crystal & system & theory & effective coordination number of O & mean interatomic distance from O to its bonded neighbors [Å] \\
\hline
antipolar orthorhombic (Pbca) Hf0.5Zr0.5O2 with Sc on 12.5% of the cation sites and compensating vacancies on 3.12% of the O sites & clamped to the polar phase's (111) plane at +2% biaxial strain, in its own lowest orientation, one quasi-random Hf14Zr14Sc4O62 cell & r²SCAN+rVV10 & 3.4 & 2.144 \\
NaCl-type Zn$_{0.67}$Mg$_{0.33}$O with Ca substituting 16.7% of the cations & zero stress, one Zn$_{24}$Mg$_{16}$Ca$_8$O$_{48}$ special quasirandom structure (SQS) & r²SCAN+rVV10 & 5.7 & 2.151 \\
monoclinic (P21/c) Hf0.75Zr0.25O2 with Ge on 6.25% of the cation sites & stress-free, one quasi-random Hf23Zr7Ge2O64 cell & r²SCAN+rVV10 & 3.3 & 2.108 \\
Ge-doped layered hexagonal Zn$_{0.67}$Mg$_{0.33}$O with charge-compensating cation vacancies (Ge on 4.17%, vacancies on 4.17% of cation sites), layers held flat & zero stress, one Zn$_{28}$Mg$_{16}$Ge$_2$O$_{48}$ special quasirandom structure (SQS) & r²SCAN+rVV10 & 4.4 & 2.013 \\